{"compound": "CdSc2O4", "space_group": "Fd-3m, No. 227", "method": "PBEsol", "G_H [GPa]": 57.71, "Young's modulus E in the Hill approximation [GPa]": 153.8, "C11 [GPa]": 203.6, "C12 [GPa]": 128.2, "C44 [GPa]": 76.78, "highest Γ-point phonon frequency of the simulation cell [cm^-1]": 624.9}
{"compound": "ordered Na0.5Li0.5O", "space_group": "P-6m2, No. 187", "method": "CAM-B3LYP", "average volume per atom [Å³/atom]": 10.8}
{"compound": "BiSbV2O8", "space_group": "P2", "method": "LDA", "ΔE_f [eV per atom]": -2.04}
{"compound": "ordered Hg0.25Cd0.75O", "space_group": "Pmmm, No. 47", "system": "uniaxial strain ∥ [010]: +1.5%", "method": "optB88-vdW", "average volume per atom [Å³/atom]": 13.9}
{"compound": "Ge5SSe4", "space_group": "C2/m", "method": "r2SCAN", "average volume per atom [Å³/atom]": 21.7}
{"compound": "AlSb", "space_group": "P63/mmc", "method": "HSEsol", "calculated bandgap energy [eV]": 0.00, "observed": "AlSb (sphalerite, F-43m): band gap 1.6 eV (298 K)"}
{"compound": "Bi2AsS", "space_group": "R-3m, No. 166", "method": "PET-MAD-S 1.6 (machine-learned potential)", "remark": "doubtful: it relaxed to a cell whose proportions differ from the given one's by over 8%", "G_H [GPa]": 21.94, "Young's modulus E in the Hill approximation [GPa]": 59.06, "C11 [GPa]": 94.51, "C12 [GPa]": 44.75, "C13 [GPa]": 54.95, "C33 [GPa]": 77.08}
{"compound": "TaNi5", "space_group": "Cmmm, No. 65", "method": "MACE-MPA-0 (machine-learned potential)", "average volume per atom [Å³/atom]": 11.9}
{"compound": "Rb4HI3", "space_group": "Cmmm", "method": "r2SCAN", "ΔE_f [eV per atom]": -1.41}
{"compound": "ScMnPt2", "space_group": "I4/mmm, No. 139", "method": "HSE06", "ΔE_f [eV per atom]": -1.13}
{"compound": "Pb4Te4SeS", "space_group": "P2/m", "method": "rVV10", "ΔE_f [eV per atom]": -0.24}
{"compound": "KHS", "space_group": "I4/m, No. 87", "method": "r2SCAN", "calculated direct band gap [eV]": 3.967}
{"compound": "TeSe3O", "space_group": "P1, No. 1", "system": "ε_biax = -1% in the (010) plane", "method": "r2SCAN50", "average volume per atom [Å³/atom]": 28.0}
{"compound": "MoAlB4", "space_group": "P6/mmm, No. 191", "method": "PBEsol", "average volume per atom [Å³/atom]": 8.5}
{"compound": "Sc3Hf2AlRh6", "space_group": "Immm", "method": "HSE06", "remark": "doubtful: the cell and its end members may not have kept one structure", "energy of mixing ΔE_mix (reference states: ScHfRh2 and ScAlRh2, both in space group Fm-3m) [meV atom⁻¹]": 17.41}
{"compound": "CaMgAu2Ga", "space_group": "I-4m2, No. 119", "method": "PBEsol+D3", "average volume per atom [Å³/atom]": 20.3}